First-principles data

RhCl(CO)2 adsorbed on Rh(111) precovered with 6.0 NH per nm² (1.01 nm² cell) was studied in rev-vdW-DF2 (remark: the layer rearranges into a higher form than its reference, and a lower one may exist), where its shortest Rh-Rh bond length at the adsorbate/surface interface equals 2.52 Å, its shortest interfacial C–Rh bond, adsorbate C to surface Rh equals 1.97 Å, its longest rhodium-carbon bond length in the adsorbate equals 1.99 Å, its d_C–O of the adsorbed species equals 1.19 Å and its d_Rh–Cl of the adsorbed species equals 2.31 Å.